Simulation summary

- Ta2NiO4Se2 (Pm): r2SCAN+rVV10 total magnetic moment per atom 0.01 μB per atom
- Cs2BaMn4P4 (I4/mmm): r2SCAN+rVV10 total magnetic moment per atom 0.00 μB per atom
- K3Ir2O6F3 (R-3c): DFT (r2SCAN) total magnetic moment per atom 0.43 μB per atom
- Ge2MoN4 (Imma): DFT (r2SCAN) total magnetic moment per atom 0.00 μB per atom
- Ti2AuGa (P4/mmm): DFT (r2SCAN) (remark: the magnetic order is undecided) total magnetic moment per atom 0.00 μB per atom
- CrFe3As3 (P21/m): r2SCAN+rVV10 (remark: the magnetic order is undecided) total magnetic moment per atom 1.58 μB per atom
- Be2V(PO4)2 (P-3c1): r2SCAN+U total magnetic moment per atom 0.00 μB per atom
- Nb2O3 (P4/m): DFT (r2SCAN) total magnetic moment per atom 0.00 μB per atom
- Te2S5 (P42/nmc): r2SCAN+rVV10 total magnetic moment per atom 0.00 μB per atom
- NiHf2O5 (P-1): r2SCAN+U total magnetic moment per atom 0.00 μB per atom
- Sr3Zn2O5 (Ccce): DFT (r2SCAN) total magnetic moment per atom 0.00 μB per atom
- Ca2RhSi (Amm2): DFT (r2SCAN) total magnetic moment per atom 0.00 μB per atom
- Ge2C (P-1): DFT (r2SCAN) total magnetic moment per atom 0.00 μB per atom
- Ta2MoC2 (R3m): DFT (r2SCAN) total magnetic moment per atom 0.00 μB per atom
- RbPbCl3 (R3m): r2SCAN+rVV10 total magnetic moment per atom 0.00 μB per atom
- Sr2In3N2 (C2/m): DFT (r2SCAN) total magnetic moment per atom 0.00 μB per atom